hexagonal In4NiCuAg2 in P-6m2, (1,1) superlattice; r2SCAN; mean atomic volume 18.8 Å³ per atom
orthorhombic BiAg2Sb in Pmma, (1,1) superlattice; mBEEF (remark: doubtful); R(589 nm) 77.49 %; refractive index n (λ = 589 nm) 1.673; extinction coefficient κ (λ = 589 nm) 4.752
cubic Ni4CoNb in F-43m; r2SCAN; theoretical bandgap 0.00 eV
TaSe2, ultrathin sheet; PET-OMat-S (machine-learned potential) (remark: doubtful: it includes the strain energy of another functional's geometry); formation energy -0.79 eV per atom
rhombohedral PbSnCdCa4 in R3m, (1,1) superlattice; PBEsol; mean atomic volume 30.7 Å³ per atom
orthorhombic CuFeNiCo in Pmn21, (2,2) superlattice; PET-OMat-S (machine-learned potential); mean atomic volume 11.3 Å³ per atom
hexagonal CuNiNa2As2 in P-6m2; OFR2; formation energy -0.24 eV per atom
tetragonal CuLiSrO2 in P-4m2, (2,2) superlattice; vdW-DF2; hole effective mass mh* harmonically averaged over directions 1.367 m_0
orthorhombic AuHgCuLa in Amm2, (1,1) superlattice; r2SCAN+SOC (remark: doubtful: it includes the strain energy of another functional's geometry); formation energy -0.47 eV per atom
CaMgSbI, sheet; HSEsol; electron affinity 3.55 eV
cubic GaNiFe2 in F-43m; TPSS; density of states within about 0.4 eV of the Fermi energy 0.588 states/eV per atom; spin polarization near the Fermi level -17.25 %; maximum site-projected spin moment 2.612 Bohr magnetons
Eu4Bi2O in I4/mmm; PBEsol; formation energy -1.56 eV per atom
Re2S2TeSe in Imm2, 1 + 1 superlattice; r2SCAN; density of states within about 0.4 eV of the Fermi energy 0.139 states/eV per atom
CrSCl, ultrathin sheet, parallel bilayer, Cl-on-Cl stacking; r2SCAN+rVV10; net magnetic moment μ 1.00 Bohr magnetons per atom
Co3Ru3Al5Ge in Cmm2, 1 + 1 superlattice; WC; theoretical bandgap 0.00 eV
Sr2Mg2BiSb in P4/nmm, 2 + 2 superlattice; r2SCAN; mass per unit volume 5.032 g/cc; mean distance to the closest neighbouring atom 3.215 angstrom; unit-cell edge length a 4.650 angstrom; lattice parameter c 16.93 angstrom; average bond length from Sb to its 9 closest atoms 3.271 angstrom; average bond length from Bi to its 9 closest atoms 3.300 angstrom